{"compound": "TiPtCu", "space_group": "P-6m2", "method": "BLYP", "formation energy per atom [eV per atom]": -0.5}
{"compound": "Pd6CuNiZn4", "space_group": "I4/mmm", "method": "r2SCAN meta-GGA", "remark": "doubtful: a missing or small moment may come from starting with too little spin, or none", "formation energy per atom [eV per atom]": -0.4}
{"compound": "MgRuO₄", "space_group": "Pnc2, #30", "method": "HSE06 hybrid DFT", "remark": "doubtful: it relaxed to a cell whose proportions differ from the given one's by over 8%", "formation energy per atom [eV per atom]": -1.3}
{"compound": "Rh₂ZnIn", "space_group": "P4/mmm, #123", "method": "HSE06 hybrid DFT", "formation energy per atom [eV per atom]": -0.6}
{"compound": "Na₄PdPtSe₄", "space_group": "Cm, #8", "method": "GAM", "remark": "doubtful: it includes the strain energy of another functional's geometry", "formation energy per atom [eV per atom]": -0.6}
{"compound": "Ag₂GeSe₂Te", "space_group": "Imm2, #44", "method": "PET-OMAD-S (machine-learned potential)", "formation energy per atom [eV per atom]": -0.1}
{"compound": "Cd₃ZnTe₄", "space_group": "R3m, #160", "method": "rMS-RPBEl", "remark": "doubtful: it includes the strain energy of another functional's geometry", "formation energy per atom [eV per atom]": -0.4}
{"compound": "Sc₂InYN₄", "space_group": "P2/m, #10", "method": "DFT-LDA", "formation energy per atom [eV per atom]": -1.7}
{"compound": "Zr₃SSe₅", "space_group": "P31m, #157", "method": "rVV10", "formation energy per atom [eV per atom]": -1.4}
{"compound": "In₂B₂PSb₃", "space_group": "R3m, #160", "method": "HSE06 hybrid DFT", "formation energy per atom [eV per atom]": 0.2}
{"compound": "Mo₃WIr₂Cu₂", "space_group": "C222, #21", "method": "vdW-DF-C09", "remark": "doubtful: it includes the strain energy of another functional's geometry", "formation energy per atom [eV per atom]": 0.1}
{"compound": "KAgHfF₆", "space_group": "P312, #149", "method": "DFT-LDA", "formation energy per atom [eV per atom]": -3.2}
{"compound": "Ba₃La₄O₉", "space_group": "R32, #155", "method": "r2SCAN+D3(BJ)", "formation energy per atom [eV per atom]": -3.3}
{"compound": "InGa₅Te₄", "space_group": "Cm, #8", "method": "DFT-LDA", "formation energy per atom [eV per atom]": -0.2}
{"compound": "Mg₂ScZrAu₂Cu₂", "space_group": "P-4m2, #115", "method": "rSCAN", "remark": "doubtful: it includes the strain energy of another functional's geometry", "formation energy per atom [eV per atom]": -0.5}
{"compound": "Pb₅CdSe₆", "space_group": "C2/m, #12", "method": "HSE06 hybrid DFT", "formation energy per atom [eV per atom]": -0.6}
{"compound": "Ba₂GaTaO₆", "space_group": "Fm-3m, #225", "method": "DFT-LDA", "remark": "doubtful: it includes the strain energy of another functional's geometry", "formation energy per atom [eV per atom]": -3.2}
{"compound": "RbCu4P3", "space_group": "R-3m", "method": "r2SCAN+D3(BJ)-ATM", "formation energy per atom [eV per atom]": -0.2}
{"compound": "YScCu₂Te₄", "space_group": "P2/m, #10", "method": "HSE06 hybrid DFT", "formation energy per atom [eV per atom]": -1.1}
{"compound": "Ti2TaSi2", "space_group": "P4/mbm", "method": "r2SCAN meta-GGA", "formation energy per atom [eV per atom]": -0.8}
{"compound": "Ba₂Ca₂GaSn", "space_group": "P-1, #2", "method": "BEEF-vdW", "formation energy per atom [eV per atom]": -0.4}
{"compound": "Y₂Pd₂Ge", "space_group": "Immm, #71", "method": "DFT-LDA", "remark": "doubtful: it includes the strain energy of another functional's geometry", "formation energy per atom [eV per atom]": -0.9}
{"compound": "ZrAgAl", "space_group": "I4mm", "method": "r2SCAN+D3(BJ)-ATM", "formation energy per atom [eV per atom]": -0.3}
{"compound": "Sc2HfN", "space_group": "Immm", "method": "WC", "remark": "doubtful: it includes the strain energy of another functional's geometry", "formation energy per atom [eV per atom]": -1.1}
{"compound": "AlIn₂Se₂S₂", "space_group": "C2/m, #12", "method": "MACE-MPA-0 (machine-learned potential)", "formation energy per atom [eV per atom]": -0.6}
{"compound": "CaBr2", "space_group": "Fm-3m", "method": "HSE06 hybrid DFT", "formation energy per atom [eV per atom]": -2.2, "measured": "CaBr2 (Pnnm): formation enthalpy -682.8 kJ/mol, or -2.359 eV/atom"}
{"compound": "Cd₂La₂CuAgP₄", "space_group": "Cm, #8", "method": "WC", "remark": "doubtful: it includes the strain energy of another functional's geometry", "formation energy per atom [eV per atom]": -0.7}
{"compound": "ZrTa₅Pt₂", "space_group": "P-4m2, #115", "method": "WC", "remark": "doubtful: it includes the strain energy of another functional's geometry", "formation energy per atom [eV per atom]": -0.4}
{"compound": "PbZnSSe", "space_group": "P6₃mc, #186", "method": "r2SCAN+rVV10", "formation energy per atom [eV per atom]": -0.7}
{"compound": "B₄P₂AsSb", "space_group": "P3m1, #156", "method": "r2SCAN meta-GGA", "formation energy per atom [eV per atom]": -0.1}
{"compound": "ZnP₂", "space_group": "Pna2₁, #33", "method": "vdW-DF-C09", "formation energy per atom [eV per atom]": -0.2, "measured": "ZnP2 (phase not stated): formation enthalpy -101.7 kJ/mol (298 K, relative to white phosphorus)"}
{"compound": "Sc₂Ni₂Si", "space_group": "Immm, #71", "method": "DFT-LDA", "remark": "doubtful: it includes the strain energy of another functional's geometry", "formation energy per atom [eV per atom]": -0.7}